Calculated properties

α-Zn2SiO4 (21-31) with a rhombohedral Bi2Te2S (0001) overlayer was studied in r2SCAN+rVV10 with HSE06 band edges, where its valence-band edge of Bi2Te2S above that of Zn2SiO4 equals 1.93 eV.
orthorhombic magnesium germanium nitride (010) with a chalcopyrite silver gallium telluride (101) overlayer was studied in r2SCAN+rVV10 with HSE06 band edges, where its valence-band edge of AgGaTe2 above that of MgGeN2 equals 1.91 eV and its conduction-band edge of AgGaTe2 above that of MgGeN2 equals -1.20 eV.
tetragonal Si3Ge (112) [diamond structure (110)] with a tetragonal InGaP2 (100) [zincblende (110)] overlayer, lattice match 2 was studied in r2SCAN+rVV10 with dielectric-dependent hybrid r2SCAN band edges (remark: not checked against measurements), where its valence-band edge of InGaP2 above that of Si3Ge equals -0.52 eV and its conduction-band edge of InGaP2 above that of Si3Ge equals 0.57 eV.
orthorhombic rubidium tetrachlorozincate (001) with an anti-Ruddlesden–Popper Ca4Bi2O (001) overlayer was studied in r2SCAN+rVV10 with HSE06 band edges, where its valence-band edge of Ca4Bi2O above that of Rb2ZnCl4 equals 5.11 eV and its conduction-band edge of Ca4Bi2O above that of Rb2ZnCl4 equals 0.07 eV.
Within r2SCAN+rVV10 with HSE06 band edges, trigonal tellurium (10-10) with a rhombohedral Ba2PCl (10-14) overlayer is found to have a valence-band edge of Ba2PCl above that of Te of -0.45 eV and a conduction-band edge of Ba2PCl above that of Te of 0.95 eV.
Within r2SCAN+rVV10 with HSE06 band edges, Fm-3m LiI(111) on Cmc21 Ag5SbS4(110) is found to have a valence-band edge of LiI above that of Ag5SbS4 of -0.79 eV and a conduction-band edge of LiI above that of Ag5SbS4 of 2.69 eV.
Within r2SCAN+rVV10 with HSE06 band edges, ferroelectric orthorhombic hafnium oxide (100) with a silica (001) (P4_12_12) overlayer is found to have a valence-band edge of SiO2 above that of HfO2 of -0.91 eV and a conduction-band edge of SiO2 above that of HfO2 of 0.60 eV.
Within r2SCAN+rVV10 with HSE06 band edges, pyrochlore lutetium stannate (110) with a monoclinic magnesium tungstate (110) overlayer is found to have a valence-band edge of MgWO4 above that of Lu2Sn2O7 of -0.31 eV and a conduction-band edge of MgWO4 above that of Lu2Sn2O7 of 0.05 eV.
Within r2SCAN+rVV10 with HSE06 band edges, R-3c CaCO3(0001) on Fm-3m Xe(111) is found to have a valence-band edge of CaCO3 above that of Xe of 0.81 eV and a conduction-band edge of CaCO3 above that of Xe of 0.97 eV.
Within r2SCAN+rVV10 with HSE06 band edges, tetragonal iron(II) fluoride (110) with a monoclinic hafnium oxide (11-1) overlayer is found to have a valence-band edge of HfO2 above that of FeF2 of -2.46 eV and a conduction-band edge of HfO2 above that of FeF2 of -0.51 eV.
Within r2SCAN+rVV10 with HSE06 band edges, cubic cadmium sulfide (110) with a monoclinic arsenic triselenide (010) overlayer is found to have a valence-band edge of As2Se3 above that of CdS of 0.53 eV and a conduction-band edge of As2Se3 above that of CdS of 0.39 eV.
M-LiTa3O8 (110) with a tetragonal tribarium silicate (112) overlayer was studied in r2SCAN+rVV10 with HSE06 band edges, where its valence-band edge of Ba3SiO5 above that of LiTa3O8 equals 2.32 eV and its conduction-band edge of Ba3SiO5 above that of LiTa3O8 equals 2.35 eV.
monoclinic lanthanum disilicate (011) with a cubic potassium hexafluorosilicate (110) overlayer was studied in r2SCAN+rVV10 with HSE06 band edges, where its valence-band edge of K2SiF6 above that of La2Si2O7 equals -3.46 eV and its conduction-band edge of K2SiF6 above that of La2Si2O7 equals -0.21 eV.
tetragonal lead chlorofluoride (001) with a tetragonal Rb2CaH4 (001) overlayer was studied in r2SCAN+rVV10 with HSE06 band edges, where its valence-band edge of Rb2CaH4 above that of PbClF equals 3.09 eV.
rhombohedral yttrium oxyfluoride (0001) with an orthorhombic calcium scandate (001) overlayer was studied in r2SCAN+rVV10 with HSE06 band edges, where its valence-band edge of CaSc2O4 above that of YOF equals 1.02 eV and its conduction-band edge of CaSc2O4 above that of YOF equals -0.45 eV.
Within r2SCAN+rVV10 with HSE06 band edges, F-43m BeS(110) on P41212 SiO2(100) is found to have a valence-band edge of BeS above that of SiO2 of 1.88 eV and a conduction-band edge of BeS above that of SiO2 of -1.60 eV.
Within r2SCAN+rVV10 with HSE06 band edges, orthorhombic molybdenum trioxide (100) with a cubic boron phosphide (110) overlayer is found to have a valence-band edge of BP above that of MoO3 of 2.14 eV and a conduction-band edge of BP above that of MoO3 of 0.89 eV.
Within r2SCAN+rVV10 with HSE06 band edges, R-3 ZnTiO3(10-14) on Cmcm MgTi2O5(001) is found to have a valence-band edge of ZnTiO3 above that of MgTi2O5 of 0.21 eV and a conduction-band edge of ZnTiO3 above that of MgTi2O5 of 0.52 eV.
cubic aluminum phosphide (100) with a tetragonal Ga2AsP (001) [zincblende (100)] overlayer, lattice match 2 was studied in r2SCAN+rVV10 (remark: not checked against measurements), where its valence-band edge of Ga2AsP above that of AlP equals 0.91 eV and its conduction-band edge of Ga2AsP above that of AlP equals 0.42 eV.
Within HSE06, cubic gallium antimonide (110) with a cubic copper(I) iodide (110) overlayer (remark: not checked against measurements) is found to have a valence-band edge of CuI above that of GaSb of -0.72 eV and a conduction-band edge of CuI above that of GaSb of 1.17 eV.
Within HSE06, tetragonal InGaP2 (100) [zincblende (110)] with a cubic cadmium sulfide (110) overlayer (remark: not checked against measurements) is found to have a valence-band edge of CdS above that of InGaP2 of -1.04 eV and a conduction-band edge of CdS above that of InGaP2 of -0.73 eV.
tetragonal AlInP2 (100) [zincblende (110)] with a tetragonal zinc germanium arsenide (110) overlayer was studied in r2SCAN+rVV10 with dielectric-dependent hybrid r2SCAN band edges (remark: not checked against measurements), where its valence-band edge of ZnGeAs2 above that of AlInP2 equals 0.83 eV and its conduction-band edge of ZnGeAs2 above that of AlInP2 equals -0.56 eV.
orthorhombic scandium aluminate (001) with a β-NaN3 (01-12) overlayer was studied in r2SCAN+rVV10 with HSE06 band edges, where its valence-band edge of NaN3 above that of ScAlO3 equals -0.25 eV and its conduction-band edge of NaN3 above that of ScAlO3 equals -1.55 eV.
Within r2SCAN+rVV10 with HSE06 band edges, orthorhombic germanium selenide (100) with a cubic aluminum arsenide (110) overlayer is found to have a valence-band edge of AlAs above that of GeSe of -0.53 eV and a conduction-band edge of AlAs above that of GeSe of 0.12 eV.
cubic barium stannate (100) with a trigonal Ge2As2Te5 (0001) overlayer was studied in r2SCAN+rVV10 with HSE06 band edges, where its valence-band edge of Ge2As2Te5 above that of BaSnO3 equals 1.61 eV and its conduction-band edge of Ge2As2Te5 above that of BaSnO3 equals -0.52 eV.
Within r2SCAN+rVV10 with HSE06 band edges, cubic zinc selenide (110) with a cubic ceria (110) overlayer is found to have a valence-band edge of CeO2 above that of ZnSe of -2.14 eV and a conduction-band edge of CeO2 above that of ZnSe of -1.01 eV.
Within r2SCAN+rVV10 with HSE06 band edges, trigonal AgScSe2 (10-14) with a tetragonal AgLaOS (103) overlayer is found to have a valence-band edge of AgLaOS above that of AgScSe2 of -0.83 eV and a conduction-band edge of AgLaOS above that of AgScSe2 of 0.21 eV.
Within HSE06, tetragonal AlInAs2 (001) [zincblende (100)] with a tetragonal zinc germanium arsenide (100) overlayer, lattice match 3 (remark: not checked against measurements) is found to have a valence-band edge of ZnGeAs2 above that of AlInAs2 of 0.29 eV and a conduction-band edge of ZnGeAs2 above that of AlInAs2 of -0.08 eV.
F-43m CdS(110) on F-43m BeTe(110) was studied in HSE06, where its valence-band edge of CdS above that of BeTe equals -1.48 eV.
R-3m NaTmS2(10-14) on Fddd Ag2SeO4(011) was studied in r2SCAN+rVV10 with HSE06 band edges (remark: 4f levels left out), where its valence-band edge of NaTmS2 above that of Ag2SeO4 equals 0.90 eV and its conduction-band edge of NaTmS2 above that of Ag2SeO4 equals 2.03 eV.
tetragonal copper indium sulfide (101) with an orthorhombic calcium orthostannate (111) overlayer was studied in r2SCAN+rVV10 with HSE06 band edges, where its valence-band edge of Ca2SnO4 above that of CuInS2 equals -2.47 eV and its conduction-band edge of Ca2SnO4 above that of CuInS2 equals 0.81 eV.
Within r2SCAN+rVV10 with HSE06 band edges, P2/c InNbO4(010) on I4/mmm Ba2HfS4(001) is found to have a valence-band edge of InNbO4 above that of Ba2HfS4 of -1.55 eV and a conduction-band edge of InNbO4 above that of Ba2HfS4 of 1.69 eV.